1. InOF in Fddd, Zn-for-In substitution, site fraction 1/8: DFT (PBE) lattice constant a 7.078 Å, lattice constant b 8.438 Å, lattice constant c 10.38 Å, mean distance from the doped site to its 6 nearest neighbours 2.113 Å, change in volume per atom -2.091 %
2. RuIrGeSi in P4mm: DFT (PBEsol) lattice constant a 2.899 Å, lattice constant c 6.369 Å, density 12.22 g/cm³, mean distance to the nearest neighbour 2.537 Å, shortest distance between two atoms 2.486 Å
3. NbW2S6 in Cm: PBE+D3(BJ) lattice constant a 15.00 Å, lattice constant b 3.209 Å, lattice constant c 6.969 Å, density 6.863 g/cm³, mean distance to the nearest neighbour 2.411 Å, β of the conventional cell 109.6 °
4. ZnIn2Se4 in I-4, Cd-for-In substitution (site 2 of 2), (001)-oriented, in-plane biaxial strain of -1%, 1 of 10 sites doped: DFT (PBEsol) lattice constant a 5.619 Å, lattice constant c 11.57 Å, mean distance from the doped site to its 4 nearest neighbours 2.631 Å, change in volume per atom -0.458 %
5. RbSr3AsSe2 in P4/mmm, Sn-for-As substitution, site fraction 1/4: DFT (PBEsol) lattice constant a 6.464 Å, lattice constant c 6.102 Å, mean distance from the doped site to its 6 nearest neighbours 3.313 Å, change in volume per atom 1.748 %
6. YCoGa5 in P4/mmm: DFT (PBE) lattice constant a 4.230 Å, lattice constant c 6.835 Å; vs lab value: a = 4.218, c = 6.805 Å (HoCoGa5 type)
7. AgCuNiSn in Pm, In-for-Ag substitution (next to 2 Ag, 2 Cu, 4 Ni and 4 Sn), dopant: In, 25%: DFT (PBEsol) lattice constant a 5.284 Å, lattice constant b 4.230 Å, lattice constant c 5.491 Å, mean distance from the doped site to its 12 nearest neighbours 2.859 Å, change in volume per atom 3.459 %
8. ordered MgS0.5Se0.5 in Cm: DFT (r2SCAN) lattice constant a 15.05 Å, lattice constant b 4.119 Å, lattice constant c 9.729 Å
9. zinc-blende CuCl: DFT (PBE) lattice constant a 5.426 Å, density 4.116 g/cm³, mean distance to the nearest neighbour 2.349 Å, shortest distance between two atoms 2.349 Å; vs lab value: a = 5.416 Å (sphalerite, 298 K), density = 4.14 g/cm³ (cubic, 298 K)
10. MoSi2-type Hf2Cu in I4/mmm, at a (001) biaxial strain of -0.8%: DFT (PBEsol) lattice constant a 3.109 Å, lattice constant c 11.13 Å; vs lab value: unstrained Hf2Cu (C11b, I4/mmm): a = 3.164, c = 11.153 Å
11. KAgGeF6 in F-43m, Sb-for-Ge substitution, site fraction 1/4: DFT (PBE) lattice constant a 8.692 Å, mean distance from the doped site to its 6 nearest neighbours 2.054 Å, change in volume per atom 3.893 %
12. Pt2S2SeTe in P3m1: PBE+D3(BJ) lattice constant a 3.755 Å, lattice constant c 9.570 Å
13. HfTaC2 in R-3m: DFT (PBEsol) lattice constant a 3.190 Å, lattice constant c 15.68 Å
14. GaAlNAs in P3m1: DFT (PBEsol) lattice constant a 3.519 Å, lattice constant c 5.987 Å, density 4.802 g/cm³, mean distance to the nearest neighbour 2.084 Å, shortest distance between two atoms 1.971 Å
15. LuFe2 in Fd-3m, Zn-for-Fe substitution, site fraction 1/16: DFT (PBEsol) lattice constant a 7.047 Å, mean distance from the doped site to its 6 nearest neighbours 2.547 Å, change in volume per atom 1.621 %
16. NbVN2 in Pmm2: DFT (PBE) lattice constant a 2.776 Å, lattice constant b 2.868 Å, lattice constant c 4.939 Å
17. ordered CdI1.5Cl0.5 in R-3m: r2SCAN+D3(BJ) lattice constant a 8.301 Å, lattice constant c 20.52 Å, density 5.217 g/cm³, mean distance to the nearest neighbour 2.871 Å, mean spacing of the layers 6.839 Å
18. CaHgGeSe3 in P-6, Al substituting for Ge, 1 in 6: DFT (r2SCAN) lattice constant a 7.064 Å, lattice constant c 4.288 Å, mean distance from the doped site to its 3 nearest neighbours 2.288 Å, change in volume per atom -1.979 %
19. W2Re in Fmmm: DFT-LDA lattice constant a 3.108 Å, lattice constant b 4.413 Å, lattice constant c 13.19 Å, density 20.33 g/cm³, mean distance to the nearest neighbour 2.682 Å, shortest distance between two atoms 2.682 Å
20. AgAl3 in C2/m: DFT (PBE) lattice constant a 18.86 Å, lattice constant b 2.881 Å, lattice constant c 4.953 Å, density 4.674 g/cm³, mean distance to the nearest neighbour 2.839 Å, β of the conventional cell 94.76 °
21. ordered Hf0.75Zr0.25O2 in P-42m: DFT (PBEsol) lattice constant a 5.036 Å, lattice constant c 5.142 Å, density 9.610 g/cm³, mean distance to the nearest neighbour 2.057 Å, mean distance from Hf to its 4 nearest neighbours 2.056 Å
22. RuBr3 in P63/mcm, S substituting for Br, 1 in 18: PBE+D3(BJ) lattice constant a 6.381 Å, lattice constant c 5.832 Å, mean distance from the doped site to its 2 nearest neighbours 2.205 Å, change in volume per atom -0.927 %
23. Na2Mg2SbAs in Pmma, Se-for-Sb substitution, site fraction 1/4: DFT (PBEsol) lattice constant a 6.341 Å, lattice constant b 6.353 Å, lattice constant c 7.343 Å, mean distance from the doped site to its 9 nearest neighbours 3.093 Å, change in volume per atom -0.883 %
24. ordered W0.5Mo0.5Te2 in P-6m2, at a (0001) biaxial strain of +1%: rev-vdW-DF2 lattice constant a 3.571 Å, lattice constant c 14.00 Å